Formula; Space group; System; Theory; Result
Hf2SnSiO8; No. 119; +1.5% biaxial strain parallel to (100); DFT (PBEsol); "lowest optical phonon frequency at Γ (imaginary shown as negative) -39.33 cm⁻¹; average ε∞ 4.409; mean long-wavelength refractive index 2.100"
HgO; P3221; -0.75% biaxial strain in the (0001) plane; DFT (LDA); lowest optical phonon frequency at Γ (imaginary shown as negative) 38.05 cm⁻¹
K2ClI; P4/mmm; -; DFT (r2SCAN); "lowest optical phonon frequency at Γ (imaginary shown as negative) 37.31 cm⁻¹; average ε∞ 2.470; mean long-wavelength refractive index 1.572; birefringence Δn (ne − no) -0.010"
CdI2-type HfS2; -; -3% biaxial strain parallel to (0001); DFT (LDA); lowest optical phonon frequency at Γ (imaginary shown as negative) 153.3 cm⁻¹
Ca2TiPbO6; No. 225; -; WC; lowest optical phonon frequency at Γ (imaginary shown as negative) -245.6 cm⁻¹
LiAgF2; I-42d; -; DFT (PBE); "lowest optical phonon frequency at Γ (imaginary shown as negative) 23.56 cm⁻¹; average ε∞ 2.795; mean long-wavelength refractive index 1.672"
Be2Ta; No. 227; -; DFT (r2SCAN); lowest optical phonon frequency at Γ (imaginary shown as negative) 178.4 cm⁻¹
InAl2Sb2As; No. 44; -; DFT (PBEsol); lowest optical phonon frequency at Γ (imaginary shown as negative) 45.79 cm⁻¹